Simulation summary

Task: estimate the r²SCAN result for Cr₃Pt in #223 (absolute temperature 300 K).
Answer: frequency at 50% cumulative lattice thermal conductivity 70 cm-1 and frequency at 90% cumulative lattice thermal conductivity 222 cm-1

Q: What does r2SCAN+U give for MgNiF₆ in #148 (absolute temperature 300 K)?
A: The frequency at 50% cumulative lattice thermal conductivity is 77 cm-1 and the frequency at 90% cumulative lattice thermal conductivity is 156 cm-1.

Task: estimate the r²SCAN result for Ca₄CeN₄ in #12 (absolute temperature 300 K).
Answer: frequency at 50% cumulative lattice thermal conductivity 62 cm-1 and frequency at 90% cumulative lattice thermal conductivity 204 cm-1

Task: estimate the r2SCAN+rVV10 result for Zn₃Al₂Te₆ in #146 (absolute temperature 300 K).
Answer: frequency at 50% cumulative lattice thermal conductivity 28 cm-1 and frequency at 90% cumulative lattice thermal conductivity 65 cm-1

Q: What does r²SCAN give for Ca6HfS8 in Fm-3m (at 600 K)?
A: The frequency at 50% cumulative lattice thermal conductivity is 59 cm-1 and the frequency at 90% cumulative lattice thermal conductivity is 180 cm-1.

Task: estimate the r²SCAN result for Ba₂YAuO₆ in #225 (absolute temperature 300 K).
Answer: frequency at 50% cumulative lattice thermal conductivity 85 cm-1 and frequency at 90% cumulative lattice thermal conductivity 236 cm-1

Task: estimate the r²SCAN result for Sr₂BN₂Cl in #62 (absolute temperature 300 K).
Answer: frequency at 50% cumulative lattice thermal conductivity 52 cm-1 and frequency at 90% cumulative lattice thermal conductivity 131 cm-1

Task: estimate the r²SCAN result for K₃Cr₁₁S₁₈ in #12 (absolute temperature 300 K).
Answer: frequency at 50% cumulative lattice thermal conductivity 78 cm-1 and frequency at 90% cumulative lattice thermal conductivity 182 cm-1

Task: estimate the r2SCAN+rVV10 result for CsYbS₂ in #194 (absolute temperature 300 K).
Answer: frequency at 50% cumulative lattice thermal conductivity 62 cm-1 and frequency at 90% cumulative lattice thermal conductivity 100 cm-1

Q: What does r2SCAN+U give for AgCr(PO₄)₂ in #2 (absolute temperature 300 K)?
A: The frequency at 50% cumulative lattice thermal conductivity is 71 cm-1 and the frequency at 90% cumulative lattice thermal conductivity is 265 cm-1.

Task: estimate the r²SCAN result for epsilon-Fe₅Al₈ (absolute temperature 600 K).
Answer: frequency at 50% cumulative lattice thermal conductivity 81 cm-1 and frequency at 90% cumulative lattice thermal conductivity 326 cm-1

Task: estimate the r²SCAN result for δ-Y₂Si₂O₇ in #62 (absolute temperature 600 K).
Answer: frequency at 50% cumulative lattice thermal conductivity 66 cm-1 and frequency at 90% cumulative lattice thermal conductivity 165 cm-1

Q: What does r2SCAN+rVV10 give for Na₃Y₂ScSe₆ in #12 (absolute temperature 600 K)?
A: The frequency at 50% cumulative lattice thermal conductivity is 63 cm-1 and the frequency at 90% cumulative lattice thermal conductivity is 123 cm-1.

Q: What does r2SCAN+U give for Cr2P4O13 in P21/c (at 300 K)?
A: The frequency at 50% cumulative lattice thermal conductivity is 64 cm-1 and the frequency at 90% cumulative lattice thermal conductivity is 239 cm-1.

Task: estimate the r²SCAN result for SrHfTeO6 in P-31c (at 600 K).
Answer: frequency at 50% cumulative lattice thermal conductivity 53 cm-1 and frequency at 90% cumulative lattice thermal conductivity 153 cm-1

Task: estimate the r2SCAN+U result for MnOF in C2/m (at 300 K).
Answer: frequency at 50% cumulative lattice thermal conductivity 109 cm-1 and frequency at 90% cumulative lattice thermal conductivity 286 cm-1

Task: estimate the r2SCAN+U result for cubic RbNiF₃ in #221 (absolute temperature 300 K).
Answer: frequency at 50% cumulative lattice thermal conductivity 78 cm-1 and frequency at 90% cumulative lattice thermal conductivity 226 cm-1

Task: estimate the r2SCAN+rVV10 result for Ba2Mn2Bi2O in P63/mmc (at 600 K).
Answer: frequency at 50% cumulative lattice thermal conductivity 42 cm-1 and frequency at 90% cumulative lattice thermal conductivity 69 cm-1

Task: estimate the r²SCAN result for BaCrS2 in P4/nmm (at 300 K).
Answer: frequency at 50% cumulative lattice thermal conductivity 55 cm-1 and frequency at 90% cumulative lattice thermal conductivity 209 cm-1

Q: What does r2SCAN+rVV10 give for HfCl₄ in #13 (absolute temperature 300 K)?
A: The frequency at 50% cumulative lattice thermal conductivity is 26 cm-1 and the frequency at 90% cumulative lattice thermal conductivity is 104 cm-1.

Task: estimate the r²SCAN result for cotunnite HfO₂ (absolute temperature 600 K).
Answer: frequency at 50% cumulative lattice thermal conductivity 102 cm-1 and frequency at 90% cumulative lattice thermal conductivity 474 cm-1

Task: estimate the r²SCAN result for corundum-type Mg₄Ta₂O₉ (absolute temperature 600 K).
Answer: frequency at 50% cumulative lattice thermal conductivity 70 cm-1 and frequency at 90% cumulative lattice thermal conductivity 137 cm-1

Q: What does r²SCAN give for Sr₃Lu₄O₉ in #146 (absolute temperature 300 K)?
A: The frequency at 50% cumulative lattice thermal conductivity is 50 cm-1 and the frequency at 90% cumulative lattice thermal conductivity is 114 cm-1.

Q: What does r²SCAN give for Gd₂O₂Se in #164 (absolute temperature 600 K)?
A: The frequency at 50% cumulative lattice thermal conductivity is 77 cm-1 and the frequency at 90% cumulative lattice thermal conductivity is 132 cm-1.

Task: estimate the r²SCAN result for YO₂ in #2 (absolute temperature 300 K).
Answer: frequency at 50% cumulative lattice thermal conductivity 68 cm-1 and frequency at 90% cumulative lattice thermal conductivity 187 cm-1

Q: What does r²SCAN give for Y₂ZrS₅ in #62 (absolute temperature 300 K)?
A: The frequency at 50% cumulative lattice thermal conductivity is 50 cm-1 and the frequency at 90% cumulative lattice thermal conductivity is 141 cm-1.

Q: What does r²SCAN give for CaMgSe₂ in #166 (absolute temperature 600 K)?
A: The frequency at 50% cumulative lattice thermal conductivity is 84 cm-1 and the frequency at 90% cumulative lattice thermal conductivity is 149 cm-1.

Task: estimate the r²SCAN result for AgZnIrF₆ in #163 (absolute temperature 300 K).
Answer: frequency at 50% cumulative lattice thermal conductivity 38 cm-1 and frequency at 90% cumulative lattice thermal conductivity 134 cm-1

Task: estimate the r²SCAN result for Sr₂GaGeN in #11 (absolute temperature 300 K).
Answer: frequency at 50% cumulative lattice thermal conductivity 55 cm-1 and frequency at 90% cumulative lattice thermal conductivity 106 cm-1

Q: What does r²SCAN give for Ba₂Zn₂AsPO in #8 (absolute temperature 300 K)?
A: The frequency at 50% cumulative lattice thermal conductivity is 42 cm-1 and the frequency at 90% cumulative lattice thermal conductivity is 97 cm-1.

Q: What does r²SCAN give for Ce₃Cu₃Sb₄ in #220 (absolute temperature 300 K)?
A: The frequency at 50% cumulative lattice thermal conductivity is 48 cm-1 and the frequency at 90% cumulative lattice thermal conductivity is 114 cm-1.

Q: What does r²SCAN give for zircon-type ZrSiO₄ (absolute temperature 600 K)?
A: The frequency at 50% cumulative lattice thermal conductivity is 112 cm-1 and the frequency at 90% cumulative lattice thermal conductivity is 310 cm-1.